First-principles data

- gamma-TiCu, (001) face, 17.8 Å film: DFT-PBE mean nearest-neighbor separation 2.597 Å, distance between the top and bottom atomic planes of the slab 15.88 Å, shortest interatomic distance 2.565 Å
- MoMn in Cmmm, No. 65, (010) face, 12.7 Å film: DFT-PBE (remark: doubtful: it includes the strain energy of another functional's geometry) surface energy σ 2.57 J/m2
- Th2Ag in I4/mcm, (101) surface, 6.8 Å film: DFT-PBEsol surface energy σ 1.38 J/m2
- BaSrTiSnO6 in I-4, (100) surface, 5.7 Å film: DFT-PBEsol surface energy σ 0.93 J/m2
- GaInAsBi in P3m1: PET-OMat-S (machine-learned potential) mean atomic volume 31.6 Å³ per atom
- HCdOCl in P63mc, Ag substituting for Cd, 1 in 8: DFT-r2SCAN (remark: doubtful: it includes the strain energy of another functional's geometry) ΔE_sub 3.05 eV
- Ti2Si3Ge in C2, No. 5, (100) face, 8.5 Å film: optB88-vdW WF 4.51 eV
- ZrNi2 in Fd-3m, No. 227, neutral missing zirconium atom (VZr), 24-atom cell, Ni-rich: DFT-PBEsol (remark: doubtful: it includes the strain energy of another functional's geometry) ΔE_f 0.24 eV
- manganese(II) selenide in R-3m, No. 166: DFT-HSE06 calculated max. energy gap near E_F 2.321 eV, calculated HOMO-LUMO gap 2.321 eV, maximum local spin moment 4.456 μB; vs measured: MnSe (NaCl type, Fm-3m): band gap 2.5 eV
- SnSi5C4Ge2 in P1: DFT-PBEsol unit cell dimension a 3.221 Å, unit cell dimension b 5.736 Å, length of lattice vector c 9.299 Å
- TiPt2S2Se4, isolated sheet: DFT-PBE hole effective mass (harmonic mean over directions) 0.341 m₀
- MnW3 in Fm-3m, No. 225: SevenNet-0 (machine-learned potential) ΔE_f 0.01 eV per atom
- Ga2AlP2Sb in I-4m2, No. 119, (100) face, 8.1 Å film: DFT-PBEsol CBM depth below vacuum 4.17 eV
- boron nitride in P-6m2, No. 187, isolated sheet, 1 layer: HSE06@PBE CBM depth below vacuum 0.98 eV; vs measured: BN (cubic, F-43m): electron affinity -0.3 eV
- HfO2, (100) film, about 10 Å thick, with S for the outermost O: DFT-PBEsol IP 6.56 eV
- LaNi2Ge2 in I4/mmm, No. 139, neutral missing lanthanum atom (VLa), 25-atom cell, from the pure elements: DFT (LDA) (remark: doubtful: it includes the strain energy of another functional's geometry) ΔE_f 4.69 eV
- InGaP2 in Pmn21, No. 31, (110) face, 7.1 Å film: PBE+D3(BJ) CBM depth below vacuum 3.38 eV
- TiGa3O6 in R3, No. 146: RPBE (remark: doubtful) density of states within about 0.4 eV of the Fermi energy 0.310 states/eV per atom, spin polarization around the Fermi energy 92.27 %
- MgCuAl2 in Cmcm, (001) surface, 14.2 Å film: DFT-PBE mean nearest-neighbor separation 2.558 Å, distance between the top and bottom atomic planes of the slab 13.47 Å, shortest interatomic distance 2.500 Å
- titanium orthosilicate in P2/c, No. 13, (001) face, 8.9 Å film: DFT-PBE (remark: doubtful: it includes the strain energy of another functional's geometry) surface energy σ 1.08 J/m2
- K5Ba2Sb3 in I4/mmm, No. 139, (100) face, 11.6 Å film: DFT-PBEsol IP 2.55 eV
- InGaN2 in C2/m, No. 12: DFT-PBE theoretical density 7.762 g/cc, mean nearest-neighbor separation 2.207 Å, mean interatomic distance between gallium and its 6 nearest neighbouring atoms 2.179 Å
- Cd4Mg2S3Se3 in P-3m1, No. 164, substitutional iodine on the sulfur site (IS) (next to 6 Mg), 1 in 9: DFT-PBE density of states within about 0.4 eV of the Fermi energy 0.055 states/eV per atom
- Hf3Zr2S10 in C2/m, No. 12, isolated sheet, 1 layer: rev-vdW-DF2 CBM depth below vacuum 5.41 eV
- hexagonal tungsten mononitride in P-6m2, No. 187, (11-20) face, 8.5 Å film: DFT-PBEsol surface energy σ 2.04 J/m2
- cadmium germanium nitride, slab cut parallel to the (11-20) plane, about 8 Å thick (on the ordered crystal's own axes), with Pb for the outermost Cd: DFT (LDA) CBM depth below vacuum 4.45 eV
- trigonal selenium in P3221, No. 154, substitutional bromine dopant (BrSe), 1 in 27: DFT-HSE06 net spin magnetic moment per cell 1 μB, maximum local spin moment 0.113 μB
- TaWMo in Fmm2, No. 42: DFT-PBE mean atomic volume 16.7 Å³ per atom
- ScZnAlO4 in R3m, No. 160: MACE-MPA-0 (machine-learned potential) mean atomic volume 11.6 Å³ per atom
- Sc4InN5 in I4/mmm, No. 139, (110) face, 4.6 Å film: revPBE CBM depth below vacuum 2.35 eV
- nickel chromate in C2/m, No. 12: DFT (LDA) ΔE_f -1.56 eV per atom
- CaB6 in Pm-3m, (110) surface, 8.8 Å film: DFT-PBE surface energy σ 2.95 J/m2